Calculated properties

* molybdenum mononitride (MoN) in Pnma, interstitial S, another low-energy configuration, substitutional S on the N sublattice with the ejected N left off-lattice, S with 6 Mo and 7 N neighbors and 0.08 Å from the closest N site of the perfect crystal: DFT-r2SCAN nearest S–Mo separation 2.33 Å, nearest S–N separation 2.81 Å